DFT results

Task: estimate the HSE06 result for Au in an interstitial position ($\mathrm{Au_{i}}$) in 4H-SiC in P6$_3$mc, No. 186 (4H polytype, charge 0, spin 1/2, about C1 symmetry, nucleus: Au with 3 C at 1.98 to 2.41 Å and 4 Si at 2.15 to 2.58 Å, part of the defect, 2.15 Å from the atom with the most spin) (remark: transition-metal guests' couplings missed their lab check; this charge is never the stable one).
Answer: ¹⁹⁷Au isotropic hyperfine coupling constant 1.03 MHz and dipolar part T of the ¹⁹⁷Au hyperfine coupling (A∥ = a$_{iso}$ + 2T) 1.67 MHz

Q: What does DD-PBE0 on HSE06 geometries give for an Au–In defect pair (AuSi–InSi) in diamond cubic Si in Fd-3m, No. 227 (charge 0, spin 1, about C3v symmetry, nucleus: Au with 3 Si at 2.40 to 2.41 Å and 1 In at 2.75 Å, part of the defect and with the most spin) (remark: transition-metal guests' couplings missed their lab check; the ground state is unsure; the orbital term is left out, and may be large)?
A: The ¹⁹⁷Au isotropic hyperfine coupling constant is -31.4 MHz and the dipolar part T of the ¹⁹⁷Au hyperfine coupling (A∥ = a$_{iso}$ + 2T) is -9.34 MHz.